DFT results

HSE gives GaAsO$_4$ (gallium arsenate) (#109) a calculated direct gap E$_g$^dir of 2.38 eV.
r²SCAN predicts that the ScNi$_4$Sn(111) surface (#216) (alternative termination, non-spin-polarized) has an E$_{surf}$ of 1.79 J/m2.